Calculated properties

With DFT-r2SCAN, we obtain for CaSc2SnO6 in R3 a Debye characteristic temperature from elastic data of 578.6 K.
Calculations on TiAg in Pmma, No. 51 with DFT-HSE06 yield a magnetic moment per atom of 0.8 μB/atom.